GaSe, sheet
functional: r²SCAN
E_vac − E_CBM: 3.80 eV

cubic K₂PdCl₆ (space group No. 225), (111) slab, 17.2 Å film
functional: HSE06@PBE
E_vac − E_CBM: 5.40 eV

GeI₂, neutral I_Ge in a sheet, 36-atom cell
functional: PBE
E_vac − E_CBM: 5.38 eV

rhombohedral ordered In₀.₈Ga₀.₂As (space group No. 160), (112̄0) slab, 6.4 Å film
functional: PBEsol
E_vac − E_CBM: 4.60 eV

rhombohedral HfSiC₂ (space group No. 160), (112̄0) slab, 8.2 Å film
functional: HSE06@PBE
E_vac − E_CBM: 2.73 eV

ordered In₀.₅Ga₀.₅S₀.₅Se₀.₅, Pb_In in a sheet, 1 in 9
functional: HSE06
remark: doubtful: the step to a band edge, which was taken from another method's bands, may not hold here
E_vac − E_CBM: 4.28 eV

hexagonal LaCl₃ (space group No. 176), (0001) slab, 8.8 Å film
functional: PBEsol
E_vac − E_CBM: 3.50 eV

orthorhombic MgSiN₂ (space group No. 33), (010) slab, 13.0 Å film
functional: HSE06@PBE
E_vac − E_CBM: 2.17 eV

beta-HfNBr (space group R-3m), sheet, 1 layer
functional: LDA
E_vac − E_CBM: 4.41 eV

trigonal MoSeTe (space group No. 156), two-dimensional crystal, 1 layer
functional: LDA
remark: doubtful
E_vac − E_CBM: 4.21 eV

ordered MgSbSe₁.₅S₁.₅, two-dimensional crystal
functional: r²SCAN
remark: doubtful
E_vac − E_CBM: 4.87 eV

VBr₃, two-dimensional crystal
functional: HSE06
remark: doubtful: the cells may be in different spin or electronic states, so their differences needn't come from the stated change
E_vac − E_CBM: 5.05 eV